Computed values

- clean α-quartz SiO₂(0001) terminated with Si–O–Si bridges, reaction NH3 → NH2* + H* (dissociative adsorption), cell area 1.44 nm²: transition-state theory on HSE06-D3(BJ)//r2SCAN+rVV10 (remark: r2SCAN+rVV10 missed its lab check on barriers; another bond may react more easily; may be largely strain; the saddle may be that of another motion) base-10 logarithm of the forward reaction rate (s⁻¹ per vacant site) for the gaseous reactant at 1 Torr and 100 °C -26.9, base-10 logarithm of the forward reaction rate (s⁻¹ per vacant site) for the gaseous reactant at 1 Torr and 200 °C -20.8, base-10 logarithm of the forward reaction rate (s⁻¹ per vacant site) for the gaseous reactant at 1 Torr and 300 °C -16.8, base-10 logarithm of the forward reaction rate (s⁻¹ per vacant site) for the gaseous reactant at 1 Torr and 400 °C -13.9
- Ge(111) with a single hydrogen atom chemisorbed on each first-layer germanium atom, etch step (*Ge)SiH3 + HCl(g) → *GeH + SiH3Cl(g) (HCl breaking the last Si-Ge back bond), cell area 1.25 nm²: transition-state theory on HSE06-D3(BJ)//r2SCAN+rVV10 with a CCSD(T) cluster correction (remark: r2SCAN+rVV10 missed its lab check on barriers) base-10 logarithm of the reaction rate in s⁻¹ per unoccupied site, starting from the gaseous reactant at 1 Torr and 25 °C -22.8, base-10 logarithm of the reaction rate in s⁻¹ per unoccupied site, starting from the gaseous reactant at 1 Torr and 250 °C -12.1, base-10 logarithm of the reaction rate in s⁻¹ per unoccupied site, starting from the gaseous reactant at 1 Torr and 600 °C -6.3, log10 of the rate constant in s⁻¹ for reaction from the adsorbed state at 25 °C -16.4, log10 of the rate constant in s⁻¹ for reaction from the adsorbed state at 250 °C -4.7